Task: estimate the r2SCAN meta-GGA result for Be2HgZnTe4 (space group P3m1) (remark: without LO-TO splitting).
Answer: highest phonon wavenumber at q = 0 (without LO–TO splitting) 479 cm-1

Q: What does DFT (PBEsol) give for ZnSc2GeN4 (space group I-4) (lattice fixed to that of ZnSc2SnN4) (remark: without LO-TO splitting)?
A: The highest phonon wavenumber at q = 0 (without LO–TO splitting) is 618 cm-1.

Q: What does PET-MAD-S 1.6 (machine-learned potential) give for AgIn2PSe2 (space group I-4m2) ((001) in-plane biaxial strain of +0.5%) (remark: without LO-TO splitting)?
A: The highest phonon wavenumber at q = 0 (without LO–TO splitting) is 306 cm-1.

Q: What does r2SCAN meta-GGA give for PdPtH6 (space group R-3) (remark: without LO-TO splitting)?
A: The highest phonon wavenumber at q = 0 (without LO–TO splitting) is 2065 cm-1.

Task: estimate the BEEF-vdW result for RbCl2 (space group C2/m) (remark: without LO-TO splitting).
Answer: highest phonon wavenumber at q = 0 (without LO–TO splitting) 339 cm-1

Task: estimate the MACE-MPA-0 (machine-learned potential) result for TaNb2Sb3 (space group Imm2) (at 1.5 GPa) (remark: without LO-TO splitting).
Answer: highest phonon wavenumber at q = 0 (without LO–TO splitting) 218 cm-1

Q: What does r2SCAN meta-GGA give for Pb3CdSe4 (space group C2/m) (-2.25% biaxial strain in (010), no Poisson relaxation) (remark: without LO-TO splitting)?
A: The highest phonon wavenumber at q = 0 (without LO–TO splitting) is 161 cm-1.

Task: estimate the DFT (PBEsol) result for Ti2Ru (space group P-3m1) (remark: without LO-TO splitting).
Answer: highest phonon wavenumber at q = 0 (without LO–TO splitting) 291 cm-1